{"formula": "regular Si-Si bond with added H and OH near the interface of nitrided SiO2 on Si(001)", "case": "d_int = 1.2 Å (in Si, from interface #1)", "xc": "HSE06 hybrid DFT", "remark": "one site in one model; a lower structure may be missing; not checked against measurements", "passivation reaction energy (negative if exothermic) exchanging atoms with H2 molecules and O2 molecules (Fermi level at mid-gap of Si) [eV]": -3.12, "passivation reaction energy (negative if exothermic) from H2O (Fermi level at mid-gap of Si) [eV]": -0.5}